At the DFT (PBEsol) level, the (111) face of La3TiO (Pm-3m) shows a work function of 3.31 eV.